Simulation summary

[r²SCAN+rVV10] LiIn4F5 [I4/m]: mh* (harmonic average over directions) = 1.014 m_0
[PBEsol+DMFT] Ru5Ge [#10], under uniaxial strain of +1% in the [010] direction: largest lasting magnetic moment of any d shell in the paramagnetic regime = 0.231 μB, largest instantaneous d-shell magnetic moment = 1.585 μB, quasiparticle mass renormalisation = 1.235
[SevenNet-l3i5 (machine-learned potential)] ScNb3Zr2 [#189]: formation energy from the elements = 0.16 eV atom⁻¹
[SCAN] In3AlP3Sb [#25], lattice parameters set to In3AlAs3Sb values: computed lowest direct bandgap = 0.383 eV
[r²SCAN] CdMg3ZnS2Te3 [#8], -2.4% isotropic strain within the (001) plane: V/N = 27.8 Å³/atom
[GGA-PBEsol] BaAg2Br8 [#97], +2% uniaxial deformation along [110], cell otherwise fixed: lowest optical-branch frequency at the BZ center (negative for an imaginary mode) = 34.15 cm⁻¹
[LAK] Mg4InNbO8 [#216]: V/N = 11.6 Å³/atom
[HSE12s] Ca2La4Sn2CN [#139] (remark: doubtful: the cell and its end members may not have kept one structure): mixing enthalpy with respect to P4/mmm CaLa2SnN and P4/mmm CaLa2SnC = -11.38 meV atom⁻¹